DFT results

At the PBEsol+D3 level, the (10-10) MgZn$_5$O$_6$ surface in P31m (9.7 Å thick film) shows a CBM depth below vacuum of 4.32 eV. According to PBEsol+D3(BJ), a nanosheet of Sn$_2$S$_3$Se in Pmc2$_1$ (thickness 1 layer) (remark: doubtful) has a CBM depth below vacuum of 5.10 eV. At the HSE06@PBE level, the (010) surface of SnSi2N4 in P21/m (7.6 Å film) shows a CBM depth below vacuum of 5.28 eV. According to PBE, the (11-20) La$_2$FeAlO$_6$ surface in R-3 (5.5 Å thick film) (remark: not the ground state) has a CBM depth below vacuum of 3.95 eV. According to PBE, the (010) surface of SnGe in P21/m (4.4 Å film, hydrogen-capped) has a CBM depth below vacuum of 3.52 eV. At the PBE+D3(BJ) level, the (010) PbSn$_3$O$_8$ surface in Cmmm (6.9 Å thick film) shows a CBM depth below vacuum of 7.04 eV. According to PBEsol, the (11-20) TlBiSeTe surface in R3m (8.7 Å thick film) has a CBM depth below vacuum of 3.79 eV. At the r²SCAN+rVV10 level, a nanosheet of Hf$_3$ZrSe$_8$ in P-3m1 (thickness of 2 layers) shows a CBM depth below vacuum of 5.14 eV.